InGa2Al3Te6, two-dimensional (2D) nanosheet by optB86b-vdW => theoretical band gap Eg 1.75 eV
BiSbSe2Te (#160), two-dimensional (2D) nanosheet, 1-layer by HSE06@PBE => ionization potential 5.83 eV